Calculated properties

At the r²SCAN level, the point defect Ge_{Sb} (site 4 of 4) in Ga1 In7 Sb8 (space group P-4m2) (6.25% Ge substitution) shows a computed E_LUMO − E_HOMO of 0.000 eV.